Computed values

formula, space group, functional, ΔEf [eV per atom]
rhombohedral Ir4Ga3Ge4, R-3m, DFT (r2SCAN), -0.30
orthorhombic TiMoAl2Si2, Amm2, DFT (r2SCAN), -0.44
Ti2TaIn2C2, R-3m, DFT-PBEsol, -0.65
tetragonal Hf8Ge3Si5O32, P-4, DFT (r2SCAN), -3.17
orthorhombic La2Y3Ni10Rh2, Imm2, DFT-PBEsol, -0.40
monoclinic Gd8AgGa7O24, P21/c, DFT (r2SCAN), -2.78
Y4GeS4, C2/m, DFT (r2SCAN), -2.10
La4CuGaAs2F2, P63/mmc, DFT (r2SCAN), -2.07